Formula  Symmetry  Functional  Result
orthorhombic SrLaGa  Pnma  r2SCAN meta-GGA  second-order elastic constant C11 30.9 GPa; second-order elastic constant C12 18.5 GPa; second-order elastic constant C13 27.0 GPa; second-order elastic constant C22 59.0 GPa; second-order elastic constant C23 33.3 GPa; second-order elastic constant C33 54.1 GPa
monoclinic C2H4NaO6P  P2/c  r2SCAN+rVV10  second-order elastic constant C44 19.5 GPa; second-order elastic constant C55 28.8 GPa; second-order elastic constant C66 20.8 GPa; second-order elastic constant C15 8.7 GPa; second-order elastic constant C25 -1.3 GPa; second-order elastic constant C35 13.8 GPa
AgRhO3  Pmma  r2SCAN meta-GGA  second-order elastic constant C44 21.7 GPa; second-order elastic constant C55 26.8 GPa; second-order elastic constant C66 52.2 GPa
monoclinic Pb5S2I6  C2/m  r2SCAN+rVV10  second-order elastic constant C44 10.7 GPa; second-order elastic constant C55 14.4 GPa; second-order elastic constant C66 14.9 GPa; second-order elastic constant C15 1.3 GPa; second-order elastic constant C25 0.8 GPa; second-order elastic constant C35 2.8 GPa
triclinic SrZnF6  P-1  r2SCAN meta-GGA  second-order elastic constant C11 78.5 GPa; second-order elastic constant C12 26.5 GPa; second-order elastic constant C13 27.9 GPa; second-order elastic constant C22 51.4 GPa; second-order elastic constant C23 23.8 GPa; second-order elastic constant C33 49.4 GPa
hexagonal Mg3Ru2PdSn3  P-62m  r2SCAN meta-GGA  second-order elastic constant C11 201 GPa; second-order elastic constant C12 85.0 GPa; second-order elastic constant C13 76.5 GPa; second-order elastic constant C33 153 GPa; second-order elastic constant C44 38.8 GPa
tetragonal MnAgAu2  P4/mmm  r2SCAN meta-GGA  second-order elastic constant C11 127 GPa; second-order elastic constant C12 117 GPa; second-order elastic constant C13 119 GPa; second-order elastic constant C33 122 GPa; second-order elastic constant C44 62.6 GPa; second-order elastic constant C66 62.2 GPa
cubic TiVMoRh  F-43m  r2SCAN meta-GGA  second-order elastic constant C11 424 GPa; second-order elastic constant C12 124 GPa; second-order elastic constant C44 75.5 GPa
orthorhombic C3H6AgClN4  Pnma  r2SCAN+rVV10  second-order elastic constant C11 31.7 GPa; second-order elastic constant C12 5.1 GPa; second-order elastic constant C13 20.0 GPa; second-order elastic constant C22 29.6 GPa; second-order elastic constant C23 4.6 GPa; second-order elastic constant C33 60.0 GPa
monoclinic Eu2Os3B5  C2  r2SCAN meta-GGA  second-order elastic constant C46 0.3 GPa
rhombohedral V3MoO6  R3  r2SCAN+U  second-order elastic constant C15 5.4 GPa
monoclinic Sr2YAgS4  P2/m  r2SCAN meta-GGA  second-order elastic constant C11 108 GPa; second-order elastic constant C12 37.9 GPa; second-order elastic constant C13 43.4 GPa; second-order elastic constant C22 109 GPa; second-order elastic constant C23 41.5 GPa; second-order elastic constant C33 92.7 GPa